Calculated properties

We ran DD-r2SCAN on the Hᵢ-P(Si) associate in alpha-quartz O₂Si (total magnetic moment 1 μB for q = -1 and 0 μB for q = -2, metastable configuration at q = -2) (remark: one charge is never the lowest (negative U); the pair isn't bound at some charges) and found that its offset ΔQ of the potential energy curve minima for charge states -1 and -2 is 6.72 amu^½ Å and its maximum atomic displacement between charge states -1 and -2 is 0.85 Å.
We ran r2SCAN meta-GGA on a Zn atom (bonded to 4 O; 3.71 Å from the defect) at interstitial H (charge -1; as H on metal; nearest metals Zn at 1.7 Å, Zn at 1.7 Å, Zn at 1.7 Å, Zn at 3.3 Å and Zn at 3.4 Å) in amorphous In-Zn oxide (In:Zn = 1:5) (remark: such values missed their lab check; a learned potential made the glass; usually not the lowest form at this charge) and found that its C_Q(⁶⁷Zn) is -15.9 MHz and its EFG asymmetry parameter η is 0.30.
We ran rev-vdW-DF2 on the band of the umbrella of CH3 bonded to C (mixed with the wag of CH2 bonded to C and N; 3 modes per cell) at the reacting site after the step N-H* + Hf(NEtMe)4 → N-Hf(NEtMe)3* + HNEtMe on Si(100)-(2×1) surface made up of H–Si–Si–NH₂ dimers with all NH₂ groups on one side of the row (1.2 nm² surface cell) (remark: not checked against measurements; the product may have lower forms) and found that its integrated IR absorption intensity per cell, polarised along the surface normal is 8.9 km/mol.
We ran ωB97M-V/C-PCM//B3LYP-D4 on the aqueous cleavage of the Si-C bond of Si(OH)F2-CH3 (a cluster model of a low-k organosilicate) by water (helped by ethylenediamine) (3 further explicit waters, etchant at 1 mol/L, associative path) (remark: this method missed its lab check; the change with temperature is unreliable) and found that its lg(k/s⁻¹) per bond from Eyring theory at 80 °C and c(etchant) = 1 mol/L is -10.2.
We ran optB88-vdW//rev-vdW-DF2 on CH₃N(CH₃)CH₂CH₂N(CH₂)CH₂(ads) → CH₃N(CH₃)CH₂CH₂NCH₂(ads) + CH₂(ads) on mixed-terminated (Co/Si) CoSi₂(110) (remark: not checked against measurements) and found that its ΔE_rxn (species adsorbed separately) is -1.10 eV.
We ran CCSD(T) with measured sublimation enthalpies and rev-vdW-DF2's formation energy of the solid on the reaction TaH3Cp2(g) + 4 SiHCl3(g) + 13/6 H2(g) → TaSi2(s) + 10/3 CH3CCH(g) + 2 SiCl2(g) + 8 HCl(g) and found that its ΔHr at 298 K is 12.42 eV.
We ran HSE06-D3(BJ)//r2SCAN+rVV10 on the etch step (*Ge)2GeCl2 + H2O(g) → (*Ge)GeCl2(OH) + *GeH (H2O breaking the Ge-Ge back bond; once the site has reacted with 1 Cl2) on Cl-terminated Ge(100)-(2×1) (one Cl per dimer atom) (cell area 1.28 nm²) (remark: r2SCAN+rVV10 missed its lab check on barriers; a higher saddle may lie on the way; includes the strain of a crowded layer; the saddle covers only a later part of the step; the saddle covers only part of the step) and found that its energy barrier for the reverse reaction is 0.71 eV.
When one Mg atom on free-standing monolayer 1H-MoTe2 with O in place of one Te of the upper face is calculated with rev-vdW-DF2 on r2SCAN+rVV10 geometries (remark: not checked against measurements), the top-to-bottom penetration barrier (Eb) from the as-landed adsorbed state is 3.05 eV and the through-layer migration barrier for an atom landing on the lower face, relative to its landing site is 2.18 eV.